DFT results

We ran r²SCAN+rVV10 on an isolated Cu adatom on Al(111) with 25% Zn in the top layer (remark: the added element's arrangement is assumed) and found that its shortest distance to an Al atom at the transition state of the lowest-barrier hop is 2.32 Å, its perpendicular height at the transition state for the most favourable hop, referenced to the clean surface's highest atom is 1.56 Å and its magnitude of the Hirshfeld atomic spin population N↑ − N↓ of the adatom at the easiest hop's saddle point is 0.00 μ_B.